Within rev-vdW-DF2, the band of the antisymmetric N-H stretch of weakly hydrogen-bonded NH2 bonded to Hf and Si (one mode per cell) at the reacting site before the step N-HfCl3* + N2H4 → N-HfCl2(NHNH2)* + HCl (earlier: HfCl4 binds at N-H and loses Cl as HCl) on β-Si3N4(0001) functionalized with NH2 at 6.0/nm² and NH at 6.0/nm² (cell covering 1.5 square nanometres) is found to have an avg. bond length (stretching bonds) of 1.023 angstrom.
Within r2SCAN+rVV10//rev-vdW-DF2, CH3CH2OH adsorbed on Ru(0001) precovered with 1.3 dmbd per nm² (1.59 nm² cell, dmbd: 2,3-dimethylbutadiene) (remark: the same calculation in rev-vdW-DF2 missed its lab check on clean surfaces; the clean surface's cell may differ in width) is found to have an adsorption energy penalty vs. the clean surface (positive = weaker binding) of 0.10 eV.
One NH3 molecule in borophosphosilicate glass with three B and two P to 14 Si (modelled as Si28B6P4O75) (at one cell's bottleneck, in a ring of 9 Si, 1 B, 2 P and 12 O atoms, centred 2.25 Å from the nearest atom of the undisturbed glass, closest contact H to O 2.10 Å) was studied in transition-state theory on r2SCAN+rVV10 (remark: not checked against measurements; the glass is a bond-switching model; the barrier is only a lower bound for its path; a lower path may be missing; uncertain by an order of magnitude or more; a real film may be far more permeable), where its common logarithm of that cell's permeation coefficient in mol/(m s Pa) for a dilute gas at 200 °C equals -16.4, its common logarithm of that cell's permeation coefficient in mol/(m s Pa) for a dilute gas at 400 °C equals -15.8 and its common logarithm of that cell's permeation coefficient in mol/(m s Pa) for a dilute gas at 900 °C equals -15.0.
Within PBEsol on HSE06 geometries, an O vacancy with added F (charge +1; 1.1 Å into the amorphous InGa3Zn2O8 from the interface; nearest its centre are F at 0.0 Å, Hf at 2.0 Å and O at 2.6 Å) in a stack of amorphous HfO2 on amorphous InGa3Zn2O8 (remark: atoms' shifts narrowly missed their lab check; one small model of the interface; includes a wider rearrangement of the stack) is found to have an initial-state Hf 4f BE with the defect minus that without it, for one atom 2.0 Å from the defect center of -0.46 eV, an initial-state O 1s BE with the defect minus that without it, for one atom 2.6 Å from the defect center of 0.47 eV, an initial-state Ga 2p BE with the defect minus that without it, for one atom 2.6 Å from the defect center of 0.20 eV, a defect-induced ΔEB(O 1s) (initial state, one atom 2.8 Å from the defect center, lower of 2 distinct values there) of -0.37 eV, a defect-induced O 1s BE shift without final-state effects (mean of 2 atoms 2.8 Å from the defect center, higher signed value of the 2 site types there) of 0.02 eV and an initial-state Ga 2p BE with the defect minus that without it, for one atom 2.8 Å from the defect center of 0.27 eV.
the reaction SiH3Cl* → SiH3* + Cl* on Si-terminated TaSi2(10-12) precovered with 11.8 Si per nm² (1.53 nm² cell) was studied in harmonic transition-state theory on rev-vdW-DF2 (remark: this method missed its lab check on clean surfaces' barriers), where its log10 k_fwd (s⁻¹) at 200 °C equals 7.3, its log10 k_fwd (s⁻¹) at 300 °C equals 8.1, its log10 k_fwd (s⁻¹) at 400 °C equals 8.6, its lg(k_rev/s⁻¹) at 300 °C, site-normalised, unit coverages equals -1.5 and its log10 of the reactive sticking coefficient at 300 °C equals -3.7.
Within PBEsol ΔSCF on r2SCAN+rVV10 geometries, a surface Ga atom (bonded to 3 N, and to O of the adsorbate; level with the adsorbate-free surface's top heavy atom) beside intact adsorbed HCOOH on bare GaN(10-10) surface (θ = 1.01 nm⁻²) (remark: its lab check passed, but had no case like this; its calibration, in a metal, may not carry over; at best metastable, as a reacted form is lower) is found to have a Ga 2p3/2 binding energy (referenced to the vacuum level of the adsorbate-free surface, calibrated to one measured line) of 1121.84 eV.
The reaction Si-H + HCl → Si-Cl + H2 of one molecule with one Si-H bond in hydrogenated amorphous silicon carbonitride (SiCN:H) with 21% H (modelled as Si46N32C26H28) (at one 1.5 Å bond picked as typical, with the attacked Si bonded to H at 1.50, C at 1.78, C at 1.82 and C at 1.97 Å, and the leaving H to 1 Si) was studied in PBE0-D3(BJ) on r2SCAN+rVV10 geometries (remark: the same calculation in r2SCAN+rVV10 missed its lab check on reaction energies; the glass is a bond-switching model; this glass's gap and easiest reactions may be those of defects), where its reaction energy (relative to the gas-phase molecule and pristine glass, by-product in the gas phase, negative if exothermic) equals -1.02 eV.
An In atom (bonded to 5 O; 3.19 Å from the defect) (the higher in coupling of 2 such) at interstitial H (charge +1; as a hydroxyl; nearest metals In at 2.5 Å, In at 2.6 Å, In at 2.7 Å, In at 2.8 Å and In at 3.2 Å) in amorphous In-Zn mixed oxide with a molar In-to-Zn ratio of 5:1 was studied in r2SCAN (remark: such values missed their lab check, which had only other elements; a learned potential made the glass), where its indium-115 quadrupolar coupling C_Q equals 297 MHz and its electric field gradient asymmetry parameter equals 0.85.
Within HSE06 on r2SCAN+rVV10 geometries, the polar Pca2₁ phase of ZrO2 with 6.25 cat.% Lu and compensating vacancies on 1.56% of O sites ((001) film under +2% biaxial strain, one quasirandom Zr30Lu2O63 supercell, lowest of the unconstrained polarization-reversal paths found, 32 f.u. reversed) is found to have a calculated E_gap (at the transition state) of 5.12 eV.
Within HSE06 (relaxed in HSE06), F-doped amorphous Ga-Zn-O (one F_O, Ga:Zn = 1:5) (O site, first-shell Zn at 1.90, 1.95, 1.99 and 2.06 Å in the undefected cell) (remark: a learned potential made the glass; not checked against measurements; one site in one model) is found to have a Fermi level, counted upwards from the conduction band minimum, at which the ion takes two electrons and parts into a neutral O vacancy and a distant ion (charge +1) of 0.14 eV.
Within r2SCAN, an O atom (bonded to 2 Ga and 1 Zn; 2.47 Å from the defect) at an O vacancy holding one H (charge -1; as H on metal; the missing O was bonded to 3 Ga; nearest metals Ga at 1.7 Å, Ga at 1.8 Å, Ga at 2.2 Å, Zn at 2.9 Å and Ga at 3.1 Å) in amorphous Ga-Zn mixed oxide with a molar Ga-to-Zn ratio of 2:1 (remark: not checked against measurements; a learned potential made the glass; metals trap two of the electrons; without the cell's charged background, about 0.2 eV higher per unit of positive charge; with the core hole its sign may differ) is found to have an initial-state chemical shift of the O 1s binding energy from its mean in the defect-free film of -0.07 eV and an initial-state O 1s core-level binding energy shift relative to the same atom in the defect-free structure of -0.28 eV.
An O atom (bonded to 1 In and 3 Zn; 2.54 Å from the defect) at an O vacancy holding one H (charge -1; as H on metal; the missing O was bonded to 4 Zn; nearest metals Zn at 1.6 Å, Zn at 1.6 Å, Zn at 1.8 Å, Zn at 2.1 Å and Zn at 3.3 Å) in amorphous In-Zn mixed oxide with a molar In-to-Zn ratio of 1:2 was studied in r2SCAN (remark: such values missed their lab check; a learned potential made the glass; it may ionize in a larger cell; metals trap two of the electrons, and in HSE06 such forms are almost never as stable as charge +1), where its ¹⁷O QCC (C_Q) equals 2.09 MHz and its electric field gradient asymmetry parameter equals 0.38.
Substitutional Be adjacent to a H interstitial (Be_C–H_i) in carbon (Fd-3m) (charge 0, spin 1/2, about Cs symmetry, nucleus: C with 4 C at 1.50 to 1.56 Å, 1.5 Å from the atom with the most spin) was studied in PBEsol on HSE06 geometries (remark: probably depends on the cell's size), where its ¹³C Fermi contact term a equals -4.06 MHz, its b(¹³C) (where A∥ = a + 2b) equals 2.10 MHz and its Voronoi atomic spin population ρ equals 0.012 electrons.
Within RPBE//rev-vdW-DF2, the reaction Ni(tmeda)Cl2* → Ni(CH3N(CH2)CH2CH2N(CH3)CH3)Cl2* + H* on Al/Ni-terminated NiAl(110) precovered with 21.9 Ni per nm² (1.64 nm² cell, tmeda: tetramethylethylenediamine) (remark: may include the slab's own magnetism; the program warned about an electronic state; may be bound too weakly, as this method favours another spin) is found to have an apparent activation energy relative to the gas-phase reactant of 0.15 eV and a ΔEa,app (covered − clean), with gas-phase reference states of -1.46 eV.
Within ωB97M-V/SMD//B3LYP-D4, the first transition state for acid hydrolysis with H3O⁺ of the Si-O bond between Si(OH)2F and OSi(OH)3 in a SiO2 cluster model, in water (6 further explicit waters, etchant at 1 mol/L, associative path; at this point: Si-O forms and H transfer) is found to have a Wiberg index of the scissile Si–O bond to the leaving group of 0.66, an IAO charge on the central Si atom of 1.93 e, a leaving-oxygen IAO charge of -1.02 e and a forming-bond Si–O Wiberg index of 0.39.
Within r2SCAN ΔSCF on r2SCAN+rVV10 geometries, a surface Al atom (bonded to 3 O, and to S of the adsorbate; 0.4 Å above the adsorbate-free surface's top heavy atom) beside adsorbed atomic S on bare α-Al2O3(0001) (coverage 0.73 per nm²) (remark: its lab check passed, but had no case like this; its calibration, in a metal, may not carry over) is found to have an Al 2p3/2 binding energy (referenced to the vacuum level of the adsorbate-free surface, calibrated to one measured line) of 78.82 eV.
α-quartz SiO2(10-10) with 7.6 vicinal silanols per nm², after adsorbing 3.1 HF per nm² (simulation cell with a 1.31 nm² cross-section parallel to the surface) was studied in r2SCAN+rVV10, where its initial mean Bader charge of surface O later bonded to 1 added H equals -1.49 e and its mean Bader charge of surface O bonded to 1 added H, after modification equals -1.20 e.
Within binary-encounter-Bethe (BEB) theory on G0W0 levels//ωB97X-D3(BJ), gaseous HfBr2 (name: hafnium dibromide) (remark: not checked against measurements; spin-contaminated) is found to have a peak value of the total electron ionisation cross-section Q_ion of 14.0 Å² and a peak position of the electron-impact ionization cross section of 58 eV.
A surface Zr atom (bonded to 6 O, and to N of the adsorbate; 1.5 Å below the adsorbate-free surface's top heavy atom; one of 2 alike) beside intact adsorbed Sn(NMe2)4 on hydroxylated monoclinic ZrO2(-111) surface (4.5 bridging OH/nm²) (θ = 0.75 nm⁻²) was studied in r2SCAN+rVV10 (remark: a bond of the surface opens), where its Zr-O bond length (min) equals 2.09 angstrom, its longest Zr–O bond equals 2.30 angstrom and its interatomic distance of the Zr-N bond (substrate to adsorbate) equals 2.50 angstrom.
a 6-atom Pd cluster on TiN(111), with a full layer of O in the places of the next N (unreacted with the surface) was studied in PBEsol (remark: the same calculation in r2SCAN+rVV10 missed its lab check; an idealized termination), where its relative energy of the upright or heaped isomer with respect to the flat-lying isomer equals -1.69 eV.
4H-SiC (P63mc) with S on 2.78% of the Si sites (1.3×10²¹ cm⁻³) (periodic array of neutral dopants, site beside 4 C (hexagonal), at the undoped r2SCAN lattice, site symmetry m, no spin-orbit coupling) was studied in LAK on r2SCAN geometries (remark: not checked against measurements; another form is close in energy, and other methods may prefer it), where its shift of the lowest split CBM level upon doping equals -1.587 eV, its spectral weight of the lowest level formed by splitting of the conduction band edge Ec equals 9 %, its shift of the second-lowest split CBM level upon doping equals -0.101 eV, its unfolded spectral weight of the second-lowest component of the split conduction band minimum equals 13 %, its energy change from undoped to doped crystal for the third-lowest sublevel of the conduction band minimum equals -0.002 eV and its w3 of the split conduction band minimum equals 51 %.
Within r2SCAN ΔSCF on r2SCAN+rVV10 geometries, a Cl atom (in CH3AlCl; bonded to Al; accepting an H bond from O) of the adsorbed product of the step O-H* + AlMe2Cl → O-AlMeCl* + CH4 on non-crystalline Ta2O5 carrying 4.7 OH per nm² of surface (θ = 0.79 nm⁻²) (remark: not checked against measurements; one small patch, and a learned potential made the glass; the surface is metastable, as it has a lower form; the product may have lower forms) is found to have a core-level Cl 2p3/2 binding-energy shift relative to Cl bonded to Al in gaseous AlMe2Cl of -2.28 eV, an initial-state part of the Cl 2p3/2 shift (relative to Cl bonded to Al in gaseous AlMe2Cl) of -1.07 eV and a final-state (screening) part of the Cl 2p3/2 shift (relative to Cl bonded to Al in gaseous AlMe2Cl) of -1.21 eV.
vanadium mononitride (Fm-3m) (under (110)[1-10] shear, all other stress components relaxed) was studied in RPBE (remark: in r2SCAN the structure is unstable, or nearly so, even before it's strained), where its true shear stress at a shear strain of 21% equals 24.0 GPa and its true shear stress at a shear strain of 24.5% equals 23.3 GPa.
Within r2SCAN+rVV10, Ga on In's site beside a vacancy of Se in free-standing monolayer InSe (remark: not checked against measurements) is found to have an association energy (neutral pair from neutral constituents, > 0 is attractive) of -0.25 eV.
A Cl interstitial (Cl_i) in hafnium mononitride (Fm-3m) (Cl on the N site with the host atom pushed off it, p(HCl) = p(H2) = 1 bar, assuming no compound formation) was studied in PBEsol on rescaled r2SCAN geometries (remark: not checked against measurements; the small cell strains the interstitial, raising its energy), where its log₁₀ solubility of Cl (Cl/host atomic ratio) at 100 °C equals -118.7, its log₁₀ solubility of Cl (Cl/host atomic ratio) at 400 °C equals -68.0 and its log₁₀ solubility of Cl (Cl/host atomic ratio) at 800 °C equals -44.4.
Within RPBE, substitutional S adjacent to a Ge vacancy (S_Ge–V_Ge) in germanium (at the experimental lattice parameters, charge state -2, C_3v symmetry) is found to have a ⟨d(S–Ge)⟩ (defect S, 3 neighbors, 64-site cell, 1 k-point) of 2.433 angstrom.
Within transition-state theory on r2SCAN+rVV10 with PBEsol's prefactor, a single W adatom on Rh(111) under 3% of biaxial compression (remark: not checked against measurements; the slab's magnetism may be an artefact) is found to have a k_hop per path along the easiest direction (T = 25 °C) of 4e+06 s⁻¹, a k_hop per path along the easiest direction (T = 100 °C) of 6e+07 s⁻¹, a k_hop per path along the easiest direction (T = 250 °C) of 1.3e+09 s⁻¹ and a k_hop per path along the easiest direction (T = 400 °C) of 7.4e+09 s⁻¹.
Within HISS, interstitial B (B_i) in cubic boron nitride (total magnetic moment 0 μB for q = +3 and 1 μB for q = +2) (remark: one charge is never the lowest (negative U); one vibration describes it poorly; from an extrapolated curve; such values missed their lab check) is found to have a Huang–Rhys factor in charge state +2, starting from the geometry of charge state +3 of 36.
Within HISS, H_i near the SiO2/4H-SiC(0001) and (000-1) interfaces (structure model 3) (1.7 Å into the 4H-SiC from interface 1, the Si face, (0001), of 4H-SiC against SiO2, bonded to 1 C at charge +1, bonded to 3 Si at charge -1) (remark: one site in one model; the same calculation in HSE06 missed its lab check) is found to have a spacing of the (q/q−1) and (q+1/q) charge transition levels, U_eff = ε(q/q−1) − ε(q+1/q), at q = 0 of -1.02 eV.
Within RPBE ΔSCF on r2SCAN+rVV10 geometries, an O atom (bonded to H and C) of intact adsorbed acetic acid on clean Pd(111) (θ = 0.95 nm⁻²) (remark: not checked against measurements) is found to have an O 1s CLS with the bare substrate's work function added, vs. gaseous AcOH (O site bonded to H and C) of -2.02 eV.
Within r2SCAN+rVV10 with HSE06 band edges, a Ti interstitial (Ti_i) in ordered AlSb0.5As0.5 (P-4m2) (atomically ordered alloy, each species in equilibrium with its pure elemental phase) (remark: a lower state may be missing; not checked against measurements) is found to have a defect formation energy with EF halfway between the VBM and CBM of 0.60 eV and a lowest-formation-energy charge state at midgap of 1 e.
Within rev-vdW-DF2, decomposition of SiH3Cl* to SiH3* + Cl* on Ru/Si-terminated RuSi(110) in the CsCl structure type, preloaded with 12.3 F/nm² (0.97 nm² of surface per periodic cell) (remark: this method missed its lab check on clean surfaces' barriers; the layer has a lower arrangement that the search missed; the barrier may be far too high, as the path may not begin at the reactant's lowest pose; the surface itself rearranges; counts from the reactant's rearranged layer; the top may be too high, as its layer is in a higher form than the reactant's; may include a further rebuilding of the surface; only an estimate, as no saddle converged; it binds differently on the clean surface) is found to have a ΔEa,app (covered − clean), with gas-phase reference states of 1.76 eV.